- IrPdO4 in #65: r²SCAN electronic DOS in a window of about ±0.2 eV centered on the Fermi energy 0.313 states/eV per atom, degree of spin polarisation around EF 3.01 %, largest atomic spin magnetic moment 0.500 μ_B
- Ti2PdN in #160: BLYP electronic DOS in a window of about ±0.2 eV centered on the Fermi energy 0.897 states/eV per atom, mean carrier speed at the Fermi energy 2.196 10⁵ m/s